[r2SCAN] Ir5 La12 Ni2 (C2/m, No. 12): electron occupation of the 5d subshell per lanthanum atom = 2.2, EF-referenced center of mass of the occupied La 5d partial DOS = -2.01 eV, electron occupation of the 4f subshell per lanthanum atom = 0.2, EF-referenced center of mass of the occupied La 4f partial DOS = -2.05 eV, electron occupation of the 3d subshell per nickel atom = 8.8, EF-referenced center of mass of the occupied Ni 3d partial DOS = -2.09 eV
[r2SCAN] Ca2 Mg7 (R-3m, No. 166): Ca 3d partial density of states at the Fermi level per eV per Ca atom = 0.79
[r²SCAN+rVV10] As3 Ba2 Ta1 (Cmce, No. 64): me* = 0.32 m_0
[r2SCAN] La2MgAl2 (Cmmm): small-sphere absorption in water over the 400–700 nm range = 19 μm²/μm³, small-sphere absorption in water over the 700–1350 nm range = 4.7 μm²/μm³
[r2SCAN] Ga2 Pt1 Rh1 Sr1 (I-4m2, No. 119) (remark: metallic, and in good metals electrons carry most of the heat): ratio of bulk to shear moduli (K/G) = 1.84, longitudinal speed of sound = 4.09 km/s, transverse sound velocity = 2.30 km/s, average sound velocity = 2.56 km/s, characteristic Debye temperature Θ = 284 K, minimum lattice thermal conductivity κ_min = 0.67 W/m·K
[r²SCAN+rVV10] La4 P1 Se3 (Cmmm, No. 65): C11 = 126 GPa, C12 = 21.4 GPa, C13 = 78.0 GPa, C22 = 181 GPa, C23 = 21.6 GPa, C33 = 128 GPa
[r2SCAN] Nb1 O5 V1 (Pnma, No. 62): electron occupation of the 4d subshell per niobium atom = 2.4, centroid of the occupied Nb 4d PDOS (E_VBM = 0) = -3.72 eV, electron occupation of the 3d subshell per vanadium atom = 2.9, centroid of the occupied V 3d PDOS (E_VBM = 0) = -3.27 eV, electron occupation of the 2p subshell per oxygen atom = 4.8, centroid of the occupied O 2p PDOS (E_VBM = 0) = -2.29 eV
[r2SCAN] As3 P2 Sc6 Se1 (C2/m, No. 12): shear modulus = 66.5 GPa, Young's modulus = 162 GPa, transverse contraction ratio = 0.22, ρ = 4.42 g/cc, incompressibility K = 95.3 GPa, AU = 0.29
[r2SCAN] Cs2 Pb1 Zn1 (Cmcm, No. 63): Bader volume averaged over Cs sites = 45.3 Å^3, Bader volume averaged over Zn sites = 33.6 Å^3, Bader volume averaged over Pb sites = 57.0 Å^3
[r2SCAN] Na4Np3TcN8 (R-3m): E_f = -0.89 eV/atom
[r²SCAN+rVV10] C7H5CuN6S (P21/c): Bader volume averaged over Cu sites = 13.3 Å^3, Bader volume averaged over C sites = 9.8 Å^3, Bader volume averaged over N sites = 13.9 Å^3, Bader volume averaged over H sites = 4.9 Å^3, Bader volume averaged over S sites = 29.4 Å^3
[r²SCAN + SOC] Ba2 La1 Nb1 O6 (R-3, No. 148): spin-splitting energy ΔE (VB) = 0.00 meV, k-linear spin-splitting coefficient of the valence band = 0.00 eV Å, spin-orbit-induced spin splitting in the conduction band = 0.00 meV, spin-splitting parameter α of the conduction band = 0.00 eV Å
[r2SCAN] Fr1 H4 O5 Sb1 (P-1, No. 2): electron effective mass for density of states calculations = 0.44 m_0, 300 K effective density of conduction-band states NC = 7.4e+18 cm^-3, energy difference between the first and second conduction bands = 2.25 eV, effective mass (holes) = 18 m_0, hole DOS effective mass = 15 m_0, effective density of states for holes at T = 300 K = 1.4e+21 cm^-3
[HSE06] Br2 Fe1 (C2/m, No. 12): size of the largest magnetic moment inside any iron atomic sphere = 3.65 μB; vs experimental value: Br2 Fe1 (P-3m1): ordered moment = 4.2 μB (for Fe, 4.2 K)
[r2SCAN] As3 Co4 S5 (R3, No. 146): plasma frequency = 1.37 eV, root mean square (RMS) electron velocity on the Fermi surface = 1.87 ×10⁵ m/s, product of electrical resistivity ρ and carrier mean free path λ = 54.2 ×10⁻¹⁶ Ω m², minimum plasma energy ħω_p = 1.15 eV, largest principal plasma frequency = 1.47 eV, ρλ product along the best axis = 49.5 ×10⁻¹⁶ Ω m²
[r2SCAN] CaY2As2 (P4/mbm): shear modulus = 47.1 GPa, Young's modulus = 115 GPa, transverse contraction ratio = 0.23, ρ = 4.98 g/cc, incompressibility K = 69.9 GPa, AU = 0.14
[r2SCAN] F8 Sr2 Th1 (I4/mmm, No. 139): distance between the nearest thorium and fluorine atoms = 2.34 Å, distance between the nearest strontium and fluorine atoms = 2.51 Å
[r2SCAN] Sc2BiAs (P63/mmc): plasma frequency = 2.68 eV, root mean square (RMS) electron velocity on the Fermi surface = 5.33 ×10⁵ m/s, product of electrical resistivity ρ and carrier mean free path λ = 38.0 ×10⁻¹⁶ Ω m², minimum plasma energy ħω_p = 2.14 eV, largest principal plasma frequency = 2.91 eV, ρλ product along the best axis = 32.5 ×10⁻¹⁶ Ω m²
[r²SCAN+rVV10] Li2 Rb2 Se4 Th1 (C2/m, No. 12): Vzz(Rb) = -1.61 ×10²¹ V/m², EFG asymmetry parameter η at the Rb site = 0.13, magnitude of the Rb quadrupole coupling constant = 5.21 MHz, maximum rubidium nuclear quadrupole resonance (NQR) frequency = 2.61 MHz, Vzz(Li) = -0.038 ×10²¹ V/m², EFG asymmetry parameter η at the Li site = 0.82
[r2SCAN] Eu1 Ga3 Ni2 (Cmcm, No. 63): electronic DOS at the Fermi energy = 0.59 per eV per atom
[r2SCAN] Cu4 Ge1 Si3 Y2 (P-4m2, No. 115): E_f = -0.54 eV/atom
[r2SCAN] Ba3 Zn2 (P4/mmm, No. 123): calculated band gap = 0.00 eV
[r2SCAN] Ag3 Au1 Ba1 (I4mm, No. 107): reflectance at a wavelength of 450 nm = 52 %, reflectance at a wavelength of 550 nm = 59 %, reflectance at a wavelength of 633 nm = 61 %, reflectance at a wavelength of 650 nm = 62 %
[r²SCAN+rVV10] C₁₀H₁₆ClCuN₄S₂ (C2/c, No. 15): volume = 10.5 Å³ per atom
[r²SCAN+rVV10] CsTaI6 (C2/c): Vzz(Cs) = -0.38 ×10²¹ V/m², EFG asymmetry parameter η at the Cs site = 0.55, magnitude of the Cs quadrupole coupling constant = 0.031 MHz, maximum cesium nuclear quadrupole resonance (NQR) frequency = 0.006 MHz, Vzz(Ta) = -1.73 ×10²¹ V/m², EFG asymmetry parameter η at the Ta site = 0.86
[r2SCAN] As4 Ca2 Ni3 Pd1 (P-4m2, No. 115): Bader volume averaged over Ca sites = 13.1 Å^3, Bader volume averaged over Ni sites = 13.9 Å^3, Bader volume averaged over Pd sites = 18.8 Å^3, Bader volume averaged over As sites = 20.4 Å^3
[r²SCAN+U+rVV10 shifted to the HSE06 gap] NiGa2Cl8 (C2/c): photon energy hν at the 1 per micron onset of direct absorption = 4.48 eV, calculated absorption onset energy minus bandgap = 0.09 eV, photon energy hν at the 10 per micron onset of direct absorption = 4.65 eV, direct contribution to the absorption coefficient at 589 nm = 0.00 per μm, ideal PCE at 0.5 μm absorber thickness (direct transitions only) = 0.0 %
[r2SCAN] B24 K3 Lu1 (Amm2, No. 38): nearest-neighbour B–B distance = 1.63 Å, distance between the nearest lutetium and boron atoms = 2.66 Å, distance between the nearest potassium and boron atoms = 3.05 Å
[r²SCAN+rVV10] As1 Ba2 Ge1 P1 (P2₁/m, No. 11): ρ = 4.92 g/cc
[r²SCAN+rVV10] SrAu2GeSe4 (I222): me* along b = 0.41 m_0, electron effective mass along [100] = 0.48 m_0, electron effective mass me* along the c direction = 0.55 m_0
[HSE06] Eu1 Mo1 O6 Sr2 (P2₁/c, No. 14): calculated band gap = 0.43 eV
[r2SCAN] Pd1 Pt4 Ta1 (C2/m, No. 12): position of the reflectivity dip = 480 nm, minimum reflectance of the dip = 56 %